When Ga8Sn3Te17 in P4 is calculated with r2SCAN+rVV10, the formation energy per atom is -0.31 eV/atom.

When TlSn2Br5 in I4/mcm is calculated with r2SCAN+rVV10, the formation energy per atom is -0.89 eV/atom.

We ran r2SCAN+rVV10 on HgZn2BeSe4 in I-42m and found that its formation energy per atom is -0.69 eV/atom.

When Ag2Li3NaSb2 in P-4m2, no. 115 is calculated with r2SCAN+rVV10, the formation energy per atom is -0.46 eV/atom.

We ran r²SCAN on Bi4Sr2BaKO12 in P1, no. 1 and found that its formation energy per atom is -1.81 eV/atom.

When WRbN2 in Fd-3m, no. 227 is calculated with r²SCAN, the formation energy per atom is -0.55 eV/atom.

When Na2Sn2S3 in I213 is calculated with r²SCAN, the formation energy per atom is -0.84 eV/atom.

We ran rev-vdW-DF2 on (SF3)(BF4) in P213 and found that its formation energy per atom is -2.23 eV/atom. Experiment gives (SF3)(BF4) (phase not stated) a formation enthalpy of -2025 kJ/mol (298 K).

When Os2ThP2 in Pnma, no. 62 is calculated with r²SCAN, the formation energy per atom is -0.90 eV/atom.

We ran r²SCAN on Tl5Pd3Na in P6/mmm, no. 191 and found that its formation energy per atom is -0.17 eV/atom.

When CdHgTe2 in R3m, no. 160 is calculated with r²SCAN, the formation energy per atom is -0.38 eV/atom.

When Ta2Hf6MgBa3O21 in P6_3/mcm, no. 193 is calculated with r²SCAN, the formation energy per atom is -3.50 eV/atom.